Calculated properties

formula	case	theory	remark	isotropic hyperfine interaction constant of the ¹⁷O nucleus [MHz]	¹⁷O hyperfine coupling Axx (smallest-magnitude principal value) [MHz]	intermediate-magnitude principal value of the ¹⁷O hyperfine tensor [MHz]	principal value of A(¹⁷O) with the largest magnitude [MHz]
amorphous InGaZnO4 (cooled at 270 K/ps)	O atom (neighbours Ga at 1.85 Å (which has 4 O), Ga at 1.87 Å (3 O), Zn at 1.99 Å (4 O); 2.69 Å from the defect) at an O vacancy (charge +1; the missing O was bonded to 1 In, 1 Ga and 2 Zn; nearest metals Ga at 1.8 Å, In at 2.1 Å, Zn at 2.3 Å, Zn at 2.5 Å and In at 3.6 Å)	r²SCAN	not checked against measurements; a learned potential made the glass; this form is never the stable one in HSE06	-42.6	-34.5	-34.7	-58.7